DFT results

ZnTiSiO$_5$ (Cc), In on the Zn site (In$_{\mathrm{Zn}}$), substituted fraction x = 1/4 | HSE06 | substitutional energy 1.12 eV
InGa$_3$PSb$_3$ (P1), Ge on the Sb site (Ge$_{\mathrm{Sb}}$) (next to 3 Ga and 1 In), substituted fraction x = 1/12 | HSE06 (remark: doubtful: it includes the strain energy of another functional's geometry) | substitutional energy 0.72 eV
ZrWMo2S8 (P-6m2), Fe substituting for Mo, 1 in 6 | HSE06 (remark: doubtful: it includes the strain energy of another functional's geometry) | substitutional energy 3.88 eV
WAl5 (P6322), Sb substituting for Al (site 1 of 3), 1 in 30 | r²SCAN-L (remark: doubtful: it includes the strain energy of another functional's geometry) | substitutional energy 2.21 eV
PtSi$_4$P$_4$ (P1), Ge on the Si site (Ge$_{\mathrm{Si}}$) (site 4 of 4), substituted fraction x = 1/16 | PET-MAD-S 1.6 (machine-learned potential) | substitutional energy 0.34 eV
Cu$_2$SiTe$_3$ (Cc), As on the Te site (As$_{\mathrm{Te}}$) (site 3 of 3), substituted fraction x = 1/18 | PBEsol | substitutional energy 0.37 eV
ZrTi$_3$N$_4$ (I4/mmm), O on the N site (O$_{\mathrm{N}}$) (next to 4 Ti and 2 Zr), substituted fraction x = 1/16 | MS1 (remark: doubtful: it includes the strain energy of another functional's geometry) | substitutional energy -1.69 eV
chalcopyrite ZnSiP$_2$, Br on the P site (Br$_{\mathrm{P}}$), substituted fraction x = 1/16 | r²SCAN | substitutional energy 2.23 eV
KTaO$_3$ (Pm$\bar{3}$m), Cs on the K site (Cs$_{\mathrm{K}}$), substituted fraction x = 1/8 | vdW-DF3-opt2 (remark: doubtful: it includes the strain energy of another functional's geometry) | substitutional energy 1.29 eV
MoN (P6$_3$/mmc), Ta on the Mo site (Ta$_{\mathrm{Mo}}$) (site 2 of 2), substituted fraction x = 1/16 | N12 (remark: doubtful: it includes the strain energy of another functional's geometry) | substitutional energy -1.67 eV
Co$_3$CuAl$_4$ (P4/mmm), Cd on the Al site (Cd$_{\mathrm{Al}}$) (13-fold site), substituted fraction x = 1/16 | PBEsol | substitutional energy 1.57 eV
Cu$_2$BiO$_4$ (C2/c), Se on the Bi site (Se$_{\mathrm{Bi}}$), substituted fraction x = 1/4 | r²SCAN | substitutional energy 2.46 eV